## GaPdCu$_{2}$ in P4/mmm
r²SCAN results
Re ε$_{r}$ at 633 nm wavelength: -6.1
imaginary part of the dielectric constant at a wavelength of 633 nm: 13

## PdGeBi in C2/m
r²SCAN results
Re ε$_{r}$ at 633 nm wavelength: -6.8
imaginary part of the dielectric constant at a wavelength of 633 nm: 29

## ZnCuPd$_{2}$ in P4/mmm
r²SCAN results
Re ε$_{r}$ at 633 nm wavelength: -8.7
imaginary part of the dielectric constant at a wavelength of 633 nm: 18

## Sn$_{2}$Ni$_{4}$Sr in I4/mcm
r²SCAN results
Re ε$_{r}$ at 633 nm wavelength: -1.0
imaginary part of the dielectric constant at a wavelength of 633 nm: 9.3

## Pd$_{2}$LaAs$_{2}$ in P4/nmm
r²SCAN results
Re ε$_{r}$ at 633 nm wavelength: 3.3
imaginary part of the dielectric constant at a wavelength of 633 nm: 12

## AlZnAu$_{2}$Cu in P2$_{1}$/m
r²SCAN results
Re ε$_{r}$ at 633 nm wavelength: -14
imaginary part of the dielectric constant at a wavelength of 633 nm: 20

## YScCo2Ge2 in P-3m1
r²SCAN results
Re ε$_{r}$ at 633 nm wavelength: 1.3
imaginary part of the dielectric constant at a wavelength of 633 nm: 15

## RhScSi$_{3}$ in Cmmm
r²SCAN results
Re ε$_{r}$ at 633 nm wavelength: 5.9
imaginary part of the dielectric constant at a wavelength of 633 nm: 15

## Rh$_{2}$MnMgC in P4/mmm
r²SCAN results
Re ε$_{r}$ at 633 nm wavelength: 6.7
imaginary part of the dielectric constant at a wavelength of 633 nm: 20

## BaNiRhAs2 in I-4m2
r²SCAN results
Re ε$_{r}$ at 633 nm wavelength: 0.74
imaginary part of the dielectric constant at a wavelength of 633 nm: 8.5

## La3ZrAs4 in Cmmm
r2SCAN+rVV10 results
Re ε$_{r}$ at 633 nm wavelength: 10
imaginary part of the dielectric constant at a wavelength of 633 nm: 10

## Pt$_{12}$NbMg$_{3}$ in P4/mmm
r²SCAN results
Re ε$_{r}$ at 633 nm wavelength: -6.8
imaginary part of the dielectric constant at a wavelength of 633 nm: 37